Calculated properties

compound	symmetry	theory	remark	energy relative to the composition-weighted average of In3GaP4 and In3AlP4 in their Cm forms [meV per atom]
ordered In0.75Al0.125Ga0.125P	P1	WC	doubtful: it includes the strain energy of another functional's geometry	0.260